DFT results

* monoclinic Y2Ru2In3 (space group C2/m, monoclinic): DFT (r2SCAN) 5p-projected electron count per In site in the occupied bands 2.1, centroid of the occupied In 5p PDOS (E_F = 0) -2.81 eV
* monoclinic PbCoPaO5 (space group C2/c, monoclinic): r2SCAN+U hole effective mass at 4° from the a axis 1.8 m_e, b-axis hole effective mass 7.4 m_e, m_h at 4° to the (001) plane normal 8.7 m_e